Q: What does MACE-MPA-0 (machine-learned potential) give for Li2AgAsS4 [I-42m]?
A: The E_f is -0.58 eV/atom.

Task: estimate the r²SCAN+SOC result for orthorhombic intermetallic HfZr5AuSn [Pmm2] (remark: doubtful: it includes the strain energy of another functional's geometry).
Answer: E_f -0.41 eV/atom